[r2SCAN] Sr3AlSbO7 [I4mm]: highest infrared-active longitudinal optical mode frequency = 871 1/cm
[r2SCAN] SrCuN [Pnma]: highest infrared-active longitudinal optical mode frequency = 769 1/cm
[r2SCAN] CaSnO2S [P4mm]: highest infrared-active longitudinal optical mode frequency = 680 1/cm
[r²SCAN+U+rVV10 and HSE06] WF5 [C2/c]: highest infrared-active longitudinal optical mode frequency = 752 1/cm
[r2SCAN] Lu15ScO24 [C2]: highest infrared-active longitudinal optical mode frequency = 631 1/cm
[r²SCAN and HSE06] Mg2MnN2 [C2/m]: highest infrared-active longitudinal optical mode frequency = 720 1/cm
[r2SCAN] Ba2YBiO6 [C2/m]: highest infrared-active longitudinal optical mode frequency = 654 1/cm
[r2SCAN] Zn4V2O9 [P-3c1]: highest infrared-active longitudinal optical mode frequency = 776 1/cm
[r²SCAN+U and HSE06] Ba3MnSb2O9 [C2/c]: highest infrared-active longitudinal optical mode frequency = 722 1/cm
[r2SCAN] SrMoO4 [Cmcm]: highest infrared-active longitudinal optical mode frequency = 946 1/cm
[r²SCAN+U and HSE06] VO2 [P-1]: highest infrared-active longitudinal optical mode frequency = 967 1/cm
[r2SCAN] LaYCu2O4 [P-3m1]: highest infrared-active longitudinal optical mode frequency = 712 1/cm